Simulation summary

We ran a second structure type on LiNbN₂ (R3̄m) (type: chalcopyrite) and found that its ΔV/V_0 (original phase → chalcopyrite) is 26.0 % and its DFT band gap change on transformation to the chalcopyrite structure is 0.94 eV. When V₂OCl₄ (Pnna) is calculated with r2SCAN+U+rVV10, the density ρ is 2.98 g/cm^3 and the E_compound − E_competing phases is 102 meV/atom. When Ba₃Sb₂P₄ (P2₁/c) is calculated with DFT-r2SCAN, the density ρ is 4.62 g/cm^3 and the atomization energy per atom is 3.68 eV/atom. We ran DFT-r2SCAN on Fe₂TiGa (Fm3̄m) and found that its largest atomic magnetic moment is 2.56 μ_B, its magnetization is 0.81 T and its magnitude of the spin polarisation of the Fermi-level density of states is 67 %. When Cu₃VO₆ (P2₁/c) is calculated with DFT-r2SCAN, the formation energy per atom is -1.33 eV/atom. We ran r2SCAN+rVV10 on Ga₃Bi₅ (P2₁/m) and found that its mean atomic volume is 29.1 Å3/atom. We ran DFT-r2SCAN on Pa₃N₄ (I4̄3d) and found that its mean atomic volume is 13.7 Å3/atom. When Mg5Se3S2 (R-3m) is calculated with r2SCAN+rVV10, the mean atomic volume is 19.1 Å3/atom.